First-principles data

Task: estimate the r²SCAN result for Zn2Hg4Se5Te (P3m1) (remark: without LO-TO splitting).
Answer: highest phonon wavenumber at q = 0 (without LO–TO splitting) 217 cm^-1

Task: estimate the r²SCAN result for stannite Cu2HgSnSe4 (strained +4.5% in shear between [001] and [110]) (remark: without LO-TO splitting).
Answer: highest phonon wavenumber at q = 0 (without LO–TO splitting) 229 cm^-1